Computed values

Compound	Space group	System	Theory	Result
CsReF6	R-3	(11-20) surface, 12.1 Å film	SevenNet-l3i5+D3(BJ) (machine-learned potential)	surface energy 0.24 J/m2
intermetallic ScPtPd2	P4/mmm	neutral Pt-on-Pd antisite (Pt_Pd), 32-atom cell	BEEF-vdW	electronic density of states near the Fermi level (within about 0.4 eV) 0.686 states/eV per atom
NaCa3Bi2H	Immm	-	r2SCAN+SOC	heat of formation -0.89 eV atom⁻¹
TaRuPt2	P4/mmm	W substituting for Ta, 1 in 8	HSE06	electronic density of states near the Fermi level (within about 0.4 eV) 0.428 states/eV per atom
intermetallic ScPd4Au3	I4/mmm	(100) face, 6.1 Å film	HSE06	electronic density of states near the Fermi level (within about 0.2 eV) 0.294 states/eV per atom
Sc5SiS5	C2/m	-	r2SCAN	crystallographic density Dx 3.143 g/cm3; ⟨dNN⟩ 2.598 Å; unit-cell parameter a 11.78 Å; unit-cell parameter b 5.255 Å; cell length c 7.434 Å; conventional unit cell angle β 108.4 °
intermetallic NbCoAl	Pnma	-	MACE-MPA-0 (machine-learned potential)	heat of formation -0.35 eV atom⁻¹
intermetallic LaY5Al4	P4/mmm	(110) face, 5.0 Å film	HSE06	computed VBM–CBM gap 0.00 eV